First-principles data

a-In–Ga–Zn–O with cation ratio In:Ga:Zn = 1:3:2, Zn atom (bonded to 4 O; to 5 O without the defect; 2.35 Å from the defect) at an O vacancy (charge +2; the missing O was bonded to 3 Ga and 1 Zn; nearest metals Ga at 2.1 Å, Ga at 2.3 Å, Ga at 2.3 Å, Zn at 2.4 Å and Ga at 3.0 Å) / r2SCAN (remark: not checked against measurements; a learned potential made the glass; without the cell's charged background, about 0.2 eV higher per unit of positive charge; with the core hole its sign may differ) / Zn 1s XPS binding energy shift (initial-state approximation) referenced to the mean of all Zn sites in the defect-free film: 0.25 eV / Zn 1s binding energy shift in the initial-state approximation, relative to the same atom without the defect: 0.30 eV
alpha-aluminum oxide (R-3c, no. 167), substitutional N on the O site paired with substitutional Ga on the Al site, charge -1, C1 symmetry, local vibrational mode: the only one / r2SCAN (remark: its lab check passed, but had no case like this) / isotopic shift in harmonic frequency on replacing the defect's ¹⁴N with ¹⁵N: -24.5 cm^-1